First-principles data

PBE0 run on Ca2GeSiSr2 (Imma, no. 74) finished: theoretical energy gap = 1.49 eV
PBEsol+DMFT run on Pd2CoNiSb8 (P-1), -0.75% biaxial strain in the (001) plane finished: theoretical energy gap = 0.00 eV
r²SCAN run on Ti4CN3 (Cmmm), -1.6% uniaxial strain along [010] finished: D(E) averaged from about 0.2 eV below to about 0.2 eV above EF = 0.359 states/eV per atom, energy relative to the unstrained structure = 4.403 meV/atom, σ (uniaxial, tension positive) = -8.921 GPa
GGA-PBEsol run on CuPtScSn (F-43m, no. 216) finished: D(E) averaged from about 0.2 eV below to about 0.2 eV above EF = 0.359 states/eV per atom, Fermi velocity averaged over the Fermi surface = 5.192 10⁵ m/s, Voigt–Reuss–Hill shear modulus = 27.44 GPa, Hill Young's modulus EH = 77.26 GPa, elastic stiffness constant C11 = 146.4 GPa, elastic stiffness constant C12 = 135.9 GPa
TASK run on GdLaO3 (P2/c, no. 13) finished: largest local spin magnetic moment μ_spin = 6.748 μB
GGA-PBEsol run on Ni7Pd2 (P-31m) finished: crystal density = 10.05 g/cm^3, average nearest-neighbor distance = 2.457 Å, a-axis lattice constant = 4.404 Å, unit cell dimension c = 6.136 Å, average Pd-site bond length (12 nearest neighbors) = 2.556 Å
r²SCAN run on Cd3STe4Zn2 (Cm, no. 8), at 3 GPa finished: volume per atom = 28.6 Å³ per atom
MACE-MPA-0 (machine-learned potential) run on AsC2Hf4In (P-6m2, no. 187) finished: Voigt–Reuss–Hill shear modulus = 85.12 GPa, Hill Young's modulus EH = 213.9 GPa, elastic stiffness constant C11 = 249.8 GPa, elastic stiffness constant C12 = 93.32 GPa, elastic stiffness constant C13 = 95.21 GPa, elastic stiffness constant C33 = 249.5 GPa
GGA-PBEsol run on AsBrCd3Cl2 (Pm, no. 6) finished: a-axis lattice constant = 7.011 Å, cell parameter along the b axis = 4.453 Å, unit cell dimension c = 7.399 Å, crystal density = 4.070 g/cm^3, average nearest-neighbor distance = 2.562 Å, conventional unit cell angle β = 96.13 degrees
r²SCAN run on Ca2MgNZn (P4/mmm, no. 123) finished: volume per atom = 20.4 Å³ per atom
PET-OMat-S (machine-learned potential) run on MgMnCu4Zn2 (P4/mmm) finished: volume per atom = 13.4 Å³ per atom
GGA-PBEsol run on CdHgSe2Te2Zn2 (P1, no. 1), using the MgHgZn2Te2Se2 cell parameters finished: theoretical energy gap = 0.36 eV
rMS-RPBEl run on RbAgSiH6 (P312) finished: theoretical energy gap = 0.59 eV
r²SCAN run on YAgCd (C2/m) (remark: doubtful: it relaxed to a cell whose proportions differ from the given one's by over 8%; without LO-TO splitting) finished: highest phonon wavenumber at q = 0 (without LO–TO splitting) = 165 1/cm
r²SCAN run on InSbTe2 (C2/m, no. 12), at 4 GPa finished: volume per atom = 29.6 Å³ per atom
SevenNet-l3i5 (machine-learned potential) run on O6PtSrTe (P312, no. 149) finished: Voigt–Reuss–Hill shear modulus = 38.28 GPa, Hill Young's modulus EH = 101.2 GPa, elastic stiffness constant C11 = 180.5 GPa, elastic stiffness constant C12 = 102.6 GPa, elastic stiffness constant C13 = 56.55 GPa, elastic stiffness constant C33 = 108.1 GPa
r²SCAN+D3(BJ) run on C8H18N4O6 (P21/c, no. 14), at 2 GPa finished: theoretical energy gap = 3.92 eV
evGW@r²SCAN run on N8Si5Sn (Pm, no. 6), +6.75% shear deformation between [010] and [001] finished: theoretical direct gap Eg,dir = 5.612 eV, optical transition energy (median) = 11.96 eV
r²SCAN run on BiIn2LaO6 (Pmn21, no. 31), biaxially strained by +0.5% in the (010) plane finished: theoretical energy gap = 3.34 eV
PET-OMat-S (machine-learned potential) run on BN4PSi (R3, no. 146) finished: wavenumber of the lowest-lying optical phonon at the Brillouin zone centre (negative if imaginary) = 213.8 1/cm
PET-OMAD-S (machine-learned potential) run on Sn2STe3 (P-3m1) (remark: doubtful: it includes the strain energy of another functional's geometry) finished: heat of formation = -0.16 eV atom⁻¹
r²SCAN+rVV10 run on Ba3Ni (Cmmm, no. 65) finished: volume per atom = 47.5 Å³ per atom
GGA-PBEsol run on N5OV6 (I4/mmm, no. 139), using the Nb6ON5 cell parameters finished: net magnetization = 0.13 μB per atom
HSE run on MgBeZn4S6 (Cm), +2% uniaxial strain along [100] finished: a-axis lattice constant = 6.697 Å, cell parameter along the b axis = 11.29 Å, unit cell dimension c = 6.183 Å, crystal density = 3.461 g/cm^3, average nearest-neighbor distance = 2.260 Å, minimum distance from S to its nearest neighbors = 2.119 Å
r²SCAN run on Al4BaSe4SrTe4 (C222, no. 21) finished: volume per atom = 31.9 Å³ per atom
MACE-MPA-0 (machine-learned potential) run on LaPbPd6 (P4/mmm, no. 123) finished: elastic stiffness constant C44 = 49.02 GPa, Hill-averaged Poisson ratio = 0.342, longitudinal acoustic velocity (polycrystalline average) = 3.934 km s⁻¹, isotropic aggregate VS = 1.926 km s⁻¹, θD^el = 244.6 K
GGA-PBEsol run on NNbO5 (P4/nmm, no. 129) finished: εs = 38.1
SCAN run on Au4Mg3Nb (P4/mmm, no. 123) finished: volume per atom = 16.9 Å³ per atom
SCAN run on Zr2TiVS8 (P-3m1), at 2 GPa finished: net magnetization = 0.08 μB per atom
DFT-LDA run on BaHfSe3 (P63/mmc, no. 194) (remark: doubtful: it includes the strain energy of another functional's geometry) finished: heat of formation = -1.60 eV atom⁻¹
r²SCAN run on Co2MnNi4Pt (Fmm2, no. 42) finished: a-axis lattice constant = 5.077 Å, cell parameter along the b axis = 8.288 Å, unit cell dimension c = 8.885 Å, crystal density = 10.71 g/cm^3, average nearest-neighbor distance = 2.511 Å
HSE run on AlGeLiO6Si (P2, no. 3) finished: volume per atom = 13.8 Å³ per atom